Simulation summary

1. rhombohedral Al4C3: HSE06 hybrid DFT formation energy -0.20 eV per atom; vs measured: formation enthalpy = -208 kJ/mol (trigonal, 298.15 K)
2. Ti2NbIn in P4/mmm, tetragonal: DFT (PBEsol) formation energy -0.19 eV per atom
3. Lu2TaNbSe8 in P2: PET-MAD-S 1.6 (machine-learned potential) formation energy -1.24 eV per atom
4. CsZnBiBr6 in P312: r2SCAN meta-GGA formation energy -1.28 eV per atom